Simulation summary

DFT-r2SCAN predicts that niobium incorporated on the titanium sublattice in FeB-type TiSi (x_Nb = 25%) (remark: doubtful: the average over energy may be far from the value at the Fermi level itself, and can even change the other way) has a DOS within ~0.4 eV of EF of 0.429 states/eV per atom.
DFT-PBEsol predicts that neutral oxygen in an interstitial position in Au (simulation box of 27 atoms) (remark: doubtful) has a DOS within ~0.4 eV of EF of 0.358 states/eV per atom.
DFT-PBEsol predicts that KIn2Ga2 in No. 139 has a DOS within ~0.4 eV of EF of 0.299 states/eV per atom.
vdW-DF-C09 predicts that chlorine incorporated on the sulfur sublattice (next to 3 Zr) in ZrMoS4 in No. 187 (substituted fraction x = 1/16) (remark: doubtful) has a DOS within ~0.4 eV of EF of 0.274 states/eV per atom.
DFT (LDA) gives bismuth incorporated on the selenium sublattice (site 2 of 3) in NbWSSe3 in No. 156 (x_Bi = 8.33%) (remark: doubtful) a DOS within ~0.4 eV of EF of 0.502 states/eV per atom.
DFT-PBEsol predicts that cadmium incorporated on the titanium sublattice in alpha-TiCl3 (x_Cd = 12.5%) (remark: doubtful: the average over energy may be far from the value at the Fermi level itself, and can even change the other way) has a DOS within ~0.4 eV of EF of 0.518 states/eV per atom and a spin polarisation of the electronic states near the Fermi level of 89.27 %.
DFT-r2SCAN gives As substituting for Ge in SnGe in I-4m2 (under +1.5% of biaxial strain in the (001) plane, 12.5% As) a DOS within ~0.4 eV of EF of 0.167 states/eV per atom.
DFT (LDA) gives HfTaSe4 in No. 164 a DOS within ~0.4 eV of EF of 0.363 states/eV per atom.
DFT-r2SCAN gives TiZrCN in P4/mmm a DOS within ~0.4 eV of EF of 0.317 states/eV per atom.
r2SCAN+rVV10 gives ordered TiS1.5Te0.5 in No. 156 a DOS within ~0.4 eV of EF of 0.535 states/eV per atom.
DFT-r2SCAN predicts that AlB2-type YB2 (-1% biaxial strain in the (0001) plane) has a DOS within ~0.4 eV of EF of 0.299 states/eV per atom.
rev-vdW-DF2 gives P substituting for As in Ag3AsO4 in P-43n (1 in 4) a DOS within ~0.4 eV of EF of 0.080 states/eV per atom.
DFT-PBEsol gives a neutral C vacancy in WMoCSi in P3m1 (36-atom cell) a DOS within ~0.4 eV of EF of 0.518 states/eV per atom.
DFT-r2SCAN gives a neutral platinum antisite on the gold site (next to 4 Au and 8 Pt) in Pt5Au3 in No. 139 (simulation box of 32 atoms) a DOS within ~0.4 eV of EF of 0.873 states/eV per atom.
DFT-r2SCAN gives a neutral tungsten-site vacancy in NbWAlC in No. 187 (simulation box of 32 atoms) a DOS within ~0.4 eV of EF of 0.349 states/eV per atom.
DFT-PBE gives lead incorporated on the titanium sublattice (site 2 of 2) in Ti2HfCN2 in No. 44 (substituted fraction x = 1/10) a DOS within ~0.4 eV of EF of 0.346 states/eV per atom.
PBE+D3 predicts that neutral interstitial antimony in AuCuSb in No. 25 (simulation box of 24 atoms) has a DOS within ~0.4 eV of EF of 0.349 states/eV per atom.
GFN1-xTB (tight binding) predicts that a neutral selenium-site vacancy (site 5 of 6) in TiMoSSe3 in No. 156 (simulation box of 36 atoms) (remark: doubtful: it relaxed to a cell whose proportions differ from the given one's by over 8%) has a DOS within ~0.4 eV of EF of 0.566 states/eV per atom.
DFT-PBE predicts that a neutral Bi-on-Pt antisite in half-Heusler LuPtBi in F-43m (24-atom cell) (remark: doubtful) has a DOS within ~0.4 eV of EF of 0.381 states/eV per atom.
DFT-PBEsol gives a neutral yttrium-site vacancy in YC6 in No. 194 (simulation box of 42 atoms) a DOS within ~0.4 eV of EF of 0.209 states/eV per atom.
DFT-PBE gives HfNbCrN3 in No. 156 (remark: doubtful) a DOS within ~0.4 eV of EF of 0.295 states/eV per atom.
DFT-PBEsol gives Si5C3Ge2 in No. 8 a DOS within ~0.4 eV of EF of 0.132 states/eV per atom.
DFT-PBEsol gives arsenic incorporated on the silicon sublattice in WGeSi in No. 129 (substituted fraction x = 1/8) a DOS within ~0.4 eV of EF of 0.221 states/eV per atom.
WC gives Zr2VN3 in P-3m1 a DOS within ~0.4 eV of EF of 0.534 states/eV per atom, a spin polarisation of the electronic states near the Fermi level of 12.08 % and a largest on-site spin moment of 0.399 μB.